* ZrTi5C6 in No. 12: r2SCAN lowest principal value of ρ_e-ph at room temperature from r2SCAN with any correction for spin-orbit interaction 14.67 uOhm cm
* HgNiF6 in No. 148: r2SCAN+U net magnetic moment μ 0.00 μ_B/atom
* Ag3Te2S(131) in No. 63: r2SCAN+rVV10 specific surface energy 0.38 J/m2
* ordered SnTe0.875Se0.125 in No. 160, temperature: 300: r2SCAN (remark: without scattering by electrons) lattice thermal conductivity along the most conductive direction at room temperature (BTE, r2SCAN) 1.31 W/m·K, average lattice thermal conductivity κ_L at room temperature without isotope scattering (Boltzmann transport equation, r2SCAN) 1.25 W/m·K, lattice thermal conductivity along the a axis at room temperature from the Boltzmann transport equation with r2SCAN 1.31 W/m·K, lattice thermal cond. κ_latt ∥ b (T = 300 K, r2SCAN, Boltzmann eq.) 1.31 W/m·K, lattice contribution to the c-axis thermal conductivity at room temperature from Boltzmann transport theory at the r2SCAN level 1.13 W/m·K
* SrSmAl4 in No. 216: anisotropic Eliashberg theory in r2SCAN r2SCAN superconducting critical temperature from the anisotropic Eliashberg equations 0.2 K
* RhCu8 in I4/mmm: r2SCAN shear modulus μ 55 GPa, modulus of elasticity 151 GPa
* Mg3MnO4 in I4/mmm: Boltzmann equation in r2SCAN+U (remark: without scattering by spins) lattice thermal conductivity anisotropy κ_max/κ_min at room temperature (r2SCAN+U) 1.04, lattice thermal conductivity along the least conductive direction at room temperature (r2SCAN+U) 19.6 W/m·K, orientation-averaged phonon thermal conductivity at room temperature from r²SCAN+U Boltzmann transport calculations 20.15 W/m·K
* SrSi2 in No. 191: Meep, on r2SCAN WGP extinction ratio at 365 nm 23.1 dB, transmission of the wire grid at 365 nm 66 %
* Ba2InSbO6 in Fm-3m: AMSET without the carriers' screening of phonons (r2SCAN's bands fitted to HSE06's, with spin-orbit coupling) AMSET-calculated hole mobility μ_h at 600 K 1 cm²/Vs, maximum p-type power factor at 600 K from AMSET 4.6 μW/(cm K²), Seebeck coefficient calculated with AMSET at 600 K and a hole concentration of 10¹⁹ cm⁻³ 572 μV/K, peak p-type ZT at 600 K with an assumed lattice thermal conductivity 0.25, hole mobility μ_h at 600 K along the second-highest-mobility axis (AMSET) 1 cm²/Vs, inverse hole lifetime due to polar phonons in the impurity-free crystal at 600 K 710.9 per ps
* cubic Hf3N4: r2SCAN net magnetic moment μ 0.00 μ_B/atom
* La(CN2)Cl in No. 11: r2SCAN+rVV10 density 4.50 g/cm3, ΔE vs. competing phases -65 meV per atom, E_coh 6.10 eV per atom
* Pr2Ga(101) in No. 62: r2SCAN+rVV10 electron work function 3.27 eV